DFT (r2SCAN) gives an O atom (bonded to 1 In and 2 Zn; 2.72 Å from the defect) at an O vacancy holding one H (charge +1; as H on metal; the missing O was bonded to 2 Ga and 1 Zn; nearest metals Zn at 2.0 Å, Ga at 2.5 Å, Ga at 3.3 Å, In at 3.6 Å and In at 3.7 Å) in low-density amorphous structure of InGaZnO4 at 4.75 grams per cubic centimetre (remark: not checked against measurements; a learned potential made the glass; includes a lasting rearrangement of the glass; without the cell's charged background, about 0.2 eV higher per unit of positive charge; with the core hole its sign may differ) an initial-state O 1s core-level shift (CLS) from the mean O binding energy in the defect-free film of 0.07 eV and a ΔE_B(O 1s, initial state) with respect to the same site in the defect-free cell of 0.31 eV.